DFT results

LaSn2 [Cmcm]
functional: r2SCAN+rVV10
remark: with most of the surface rearranged
Wulff-averaged surface energy: 0.84 J/m2
largest {hkl} Wulff area fraction: 25 %
flatness of the Wulff polyhedron: 1.007
elongation of the crystal's equilibrium form: 1.04
sphericity of the Wulff shape: 0.97
energy of formation for a particle 5 nanometres in size: -0.540 eV/atom

Ta2Te [P2_1/m]
functional: DFT-r2SCAN
Wulff-averaged surface energy: 0.597 J/m2
largest {hkl} Wulff area fraction: 34 %
flatness of the Wulff polyhedron: 1.21
elongation of the crystal's equilibrium form: 2.33
sphericity of the Wulff shape: 0.79
energy of formation for a particle 5 nanometres in size: 0.117 eV/atom